Computed values

## Nb2O5 in the amorphous state, reaction Nb-O + HBr → Nb-Br + H-O of one molecule with one Nb-O bond, at one 1.94 Å bond picked as typical, with the attacked Nb bonded to 7 O, and the leaving O to 2 Nb at an angle of 166° to the bond
transition-state theory on r2SCAN+rVV10 results
remark: not checked against measurements; a learned potential made the glass; may be several orders of magnitude too high; the search is unsure in glasses with a metal; the attacked bond doesn't fully break; no tunnelling or back reaction
log10 of the rate constant in s⁻¹ (once the molecule is beside the bond, 25 °C): 10.1
log10 of the rate per bond in s⁻¹ (in equilibrium with the gas at 1 bar, 25 °C): -13.7

## indium zinc oxide (amorphous, 1 In per 2 Zn), In atom (bonded to 6 O; 3.39 Å from the defect) at an O vacancy (charge 0; the missing O was bonded to 2 In and 2 Zn; nearest metals In at 1.8 Å, Zn at 1.8 Å, Zn at 2.5 Å, In at 2.7 Å and Zn at 3.1 Å)
HSE06 on r2SCAN geometries results
remark: such values missed their lab check, which had only other elements; a learned potential made the glass
quadrupole coupling C_Q of ¹¹⁵In: 132 MHz

## monoclinic ZrO2, N in an interstitial position, net spin 1 μB at charge -2 and 0 μB at charge -3
HISS results
remark: one charge is never the lowest (negative U); this method missed its lab check
transition level above valence band (-2/-3): 3.58 eV
transition level below conduction band (-2/-3): 2.55 eV

## gallium zinc oxide (amorphous, 1 Ga per 2 Zn), Zn atom (bonded to 3 O; to 4 O without the defect; 2.37 Å from the defect) at an O vacancy (charge +2; the missing O was bonded to 1 Ga and 3 Zn; nearest metals Ga at 2.1 Å, Zn at 2.4 Å, Zn at 2.4 Å, Zn at 2.6 Å and Zn at 3.3 Å)
DFT (r2SCAN) results
remark: not checked against measurements; a learned potential made the glass; includes a lasting rearrangement of the glass; without the cell's charged background, about 0.2 eV higher per unit of positive charge; with the core hole its sign may differ
initial-state Zn 1s binding-energy shift (relative to its element's mean in the defect-free film): 0.31 eV
initial-state Zn 1s binding-energy shift (relative to the same atom without the defect): 0.45 eV